Calculated properties

At the r2SCAN level, Sr4(BO3)2(O2) (space group P-1, no. 2) shows a m_h* (5° from a) of 9.8 mₑ and a hole effective mass m_h* at 5° from [001] of 24 mₑ.